Computed values

formula, space group, functional, computed band gap with spin-orbit coupling [eV]
rhombohedral Sr3MgSn6, "R-3c, #167", r2SCAN, 0.00
monoclinic Pd8Sb2Te, "C2/m, #12", HSE06, 0.00
orthorhombic Mg2Pt3Cu2, "Cmmm, #65", r2SCAN, 0.00
cubic LaY6Te8, "Fm-3m, #225", r²SCAN+rVV10, 0.00
rhombohedral Ba2IrCuGa6, "R-3m, #166", r2SCAN, 0.00
hexagonal LaYRh4Sn2, "P-6m2, #187", r2SCAN, 0.00
Pd8GeTe2, C2/m, HSE06, 0.00
tetragonal Yb5Cu2Cd, "I4/mcm, #140", r2SCAN, 0.00